Task: estimate the DFT (r2SCAN) result for Co3Fe2Mn [No. 123].
Answer: Mn 3d partial density of states at the Fermi level per eV per Mn atom 0.17, Fe 3d partial density of states at the Fermi level per eV per Fe atom 0.050 and Co 3d partial density of states at the Fermi level per eV per Co atom 0.088

Q: What does DFT (r2SCAN) give for Al4Rh2Sc5 [No. 55]?
A: The Sc 3d partial density of states at the Fermi level per eV per Sc atom is 0.55, the Rh 4d partial density of states at the Fermi level per eV per Rh atom is 0.28 and the Al 3p partial density of states at the Fermi level per eV per Al atom is 0.37.

Q: What does DFT (r2SCAN) give for NpCaRb2O6 [No. 225]?
A: The Ca 3d partial density of states at the Fermi level per eV per Ca atom is 0.11, the Np 6d partial density of states at the Fermi level per eV per Np atom is 0.002, the Np 5f partial density of states at the Fermi level per eV per Np atom is 0.60 and the O 2p partial density of states at the Fermi level per eV per O atom is 1.27.

Q: What does DFT (r2SCAN) give for La4NS3 [No. 65]?
A: The La 5d partial density of states at the Fermi level per eV per La atom is 0.64, the La 4f partial density of states at the Fermi level per eV per La atom is 0.13, the N 2p partial density of states at the Fermi level per eV per N atom is 0.055 and the S 3p partial density of states at the Fermi level per eV per S atom is 0.056.

Q: What does DFT (r2SCAN) give for RhMgSi3 [No. 44]?
A: The Rh 4d partial density of states at the Fermi level per eV per Rh atom is 0.26 and the Si 3p partial density of states at the Fermi level per eV per Si atom is 0.18.

Q: What does r2SCAN+rVV10 give for Y5CaSb6 [No. 12]?
A: The Ca 3d partial density of states at the Fermi level per eV per Ca atom is 0.11, the Y 4d partial density of states at the Fermi level per eV per Y atom is 0.13, the Sb 5s partial density of states at the Fermi level per eV per Sb atom is 0.002 and the Sb 5p partial density of states at the Fermi level per eV per Sb atom is 0.29.

Q: What does DFT (r2SCAN) give for Cu5Pt4Ni4 [No. 87]?
A: The Ni 3d partial density of states at the Fermi level per eV per Ni atom is 1.21, the Pt 5d partial density of states at the Fermi level per eV per Pt atom is 0.58 and the Cu 3d partial density of states at the Fermi level per eV per Cu atom is 0.20.

Q: What does r2SCAN+rVV10 give for Mg2InBi2 [P4/mbm]?
A: The In 5s partial density of states at the Fermi level per eV per In atom is 0.041, the In 5p partial density of states at the Fermi level per eV per In atom is 0.31, the Bi 6s partial density of states at the Fermi level per eV per Bi atom is 0.037 and the Bi 6p partial density of states at the Fermi level per eV per Bi atom is 0.43.

Task: estimate the DFT (r2SCAN) result for Co5Mg2SiB2 [No. 127].
Answer: Co 3d partial density of states at the Fermi level per eV per Co atom 0.33, Si 3p partial density of states at the Fermi level per eV per Si atom 0.072 and B 2p partial density of states at the Fermi level per eV per B atom 0.071

Task: estimate the DFT (r2SCAN) result for PtIr2Fe [No. 10].
Answer: Fe 3d partial density of states at the Fermi level per eV per Fe atom 0.60, Ir 5d partial density of states at the Fermi level per eV per Ir atom 0.77 and Pt 5d partial density of states at the Fermi level per eV per Pt atom 0.46

Task: estimate the DFT (r2SCAN) result for La2Pd2Al3 [C2/m].
Answer: La 5d partial density of states at the Fermi level per eV per La atom 1.03, La 4f partial density of states at the Fermi level per eV per La atom 0.10, Pd 4d partial density of states at the Fermi level per eV per Pd atom 0.17 and Al 3p partial density of states at the Fermi level per eV per Al atom 0.44

Task: estimate the DFT (r2SCAN) result for Al4Pd5Ti [No. 123].
Answer: Ti 3d partial density of states at the Fermi level per eV per Ti atom 1.28, Pd 4d partial density of states at the Fermi level per eV per Pd atom 0.24 and Al 3p partial density of states at the Fermi level per eV per Al atom 0.28

Task: estimate the DFT (r2SCAN) result for Pt2NiFe5 [No. 55].
Answer: Fe 3d partial density of states at the Fermi level per eV per Fe atom 0.78, Ni 3d partial density of states at the Fermi level per eV per Ni atom 0.69 and Pt 5d partial density of states at the Fermi level per eV per Pt atom 0.23

Q: What does DFT (r2SCAN) give for Al3Cu6Sr2 [No. 167]?
A: The Sr 4d partial density of states at the Fermi level per eV per Sr atom is 0.43, the Cu 3d partial density of states at the Fermi level per eV per Cu atom is 0.066 and the Al 3p partial density of states at the Fermi level per eV per Al atom is 0.44.

Task: estimate the DFT (r2SCAN) result for Ru3Zr5 [No. 123].
Answer: Zr 4d partial density of states at the Fermi level per eV per Zr atom 0.60 and Ru 4d partial density of states at the Fermi level per eV per Ru atom 0.40

Q: What does DFT (r2SCAN) give for CuPtY2 [No. 11]?
A: The Y 4d partial density of states at the Fermi level per eV per Y atom is 0.79, the Pt 5d partial density of states at the Fermi level per eV per Pt atom is 0.11 and the Cu 3d partial density of states at the Fermi level per eV per Cu atom is 0.055.

Q: What does DFT (r2SCAN) give for LaAu3Sn [Cmcm]?
A: The La 5d partial density of states at the Fermi level per eV per La atom is 0.64, the La 4f partial density of states at the Fermi level per eV per La atom is 0.10, the Au 5d partial density of states at the Fermi level per eV per Au atom is 0.066, the Sn 5s partial density of states at the Fermi level per eV per Sn atom is 0.078 and the Sn 5p partial density of states at the Fermi level per eV per Sn atom is 0.60.

Q: What does DFT (r2SCAN) give for Au11MgSr [No. 12]?
A: The Sr 4d partial density of states at the Fermi level per eV per Sr atom is 0.28 and the Au 5d partial density of states at the Fermi level per eV per Au atom is 0.064.

Q: What does DFT (r2SCAN) give for La2NiIr4P3 [P-4m2]?
A: The La 5d partial density of states at the Fermi level per eV per La atom is 0.29, the La 4f partial density of states at the Fermi level per eV per La atom is 0.059, the Ni 3d partial density of states at the Fermi level per eV per Ni atom is 0.96, the Ir 5d partial density of states at the Fermi level per eV per Ir atom is 0.31 and the P 3p partial density of states at the Fermi level per eV per P atom is 0.13.

Q: What does DFT (r2SCAN) give for RuFe2Hf3 [No. 123]?
A: The Hf 5d partial density of states at the Fermi level per eV per Hf atom is 0.16, the Fe 3d partial density of states at the Fermi level per eV per Fe atom is 0.23 and the Ru 4d partial density of states at the Fermi level per eV per Ru atom is 0.069.

Q: What does DFT (r2SCAN) give for Au2PdMn [No. 123]?
A: The Mn 3d partial density of states at the Fermi level per eV per Mn atom is 0.11, the Pd 4d partial density of states at the Fermi level per eV per Pd atom is 0.098 and the Au 5d partial density of states at the Fermi level per eV per Au atom is 0.058.

Q: What does r2SCAN+rVV10 give for Np2TlRb3Te6 [No. 12]?
A: The Tl 6s partial density of states at the Fermi level per eV per Tl atom is 0.46, the Tl 6p partial density of states at the Fermi level per eV per Tl atom is 0.012, the Np 6d partial density of states at the Fermi level per eV per Np atom is 0.12, the Np 5f partial density of states at the Fermi level per eV per Np atom is 0.33, the Te 5s partial density of states at the Fermi level per eV per Te atom is 0.005 and the Te 5p partial density of states at the Fermi level per eV per Te atom is 0.26.

Task: estimate the DFT (r2SCAN) result for GaRh2Sc2 [No. 71].
Answer: Sc 3d partial density of states at the Fermi level per eV per Sc atom 0.55, Rh 4d partial density of states at the Fermi level per eV per Rh atom 0.31, Ga 4s partial density of states at the Fermi level per eV per Ga atom 0.040 and Ga 4p partial density of states at the Fermi level per eV per Ga atom 0.51

Q: What does DFT (r2SCAN) give for Cu3NiTi8S16 [R3m]?
A: The Cu 3d partial density of states at the Fermi level per eV per Cu atom is 0.088, the Ni 3d partial density of states at the Fermi level per eV per Ni atom is 0.64, the Ti 3d partial density of states at the Fermi level per eV per Ti atom is 1.30 and the S 3p partial density of states at the Fermi level per eV per S atom is 0.11.